Task: estimate the DFT (PBEsol) result for the band of the antisymmetric C-H stretch of CH3 bonded to Ga (4 modes per cell) at the reacting site after the step O-H* + GaMe3 → O-GaMe2* + CH4 on α-cristobalite SiO2(101) with 4.9 single silanols per nm² (1.6 nm² cell) (remark: not checked against measurements; the product may have lower forms; rough, from few k-points).
Answer: infrared intensity per cell, sum of the two in-plane polarizations 15 km/mol

Task: estimate the DFT (PBEsol) result for the band of the twist of SiH2 bonded to two Si (mixed with the rock of SiH3 bonded to Si; one mode per cell) at the reacting site after the step Si2H6(g) → Si2H5* + H* (at an adatom and the nearest rest atom (bare Si and bare Si)) on clean Si(111)-2×2 with adatoms (cell covering 1.5 square nanometres) (remark: not checked against measurements; the product may have lower forms).
Answer: IR band intensity per simulation cell (electric field along the surface normal) 10 km/mol

Task: estimate the DFT (PBEsol) result for the band of the bend of NH bonded to two Si (2 modes per cell) at the reacting site before the step N-H* + SiH2I2 → N-SiH2I* + HI on β-Si3N4(0001) with NH2 and NH coverages of 6.0 and 6.0 nm⁻² (cell covering 1.5 square nanometres) (remark: not checked against measurements; rough, from few k-points).
Answer: infrared intensity per cell, sum of the two in-plane polarizations 400 km/mol